Computed values

BaPtAu4 (space group Cmmm), at 2 GPa / r2SCAN / lowest optical phonon at the zone centre (negative if imaginary): 50.18 cm⁻¹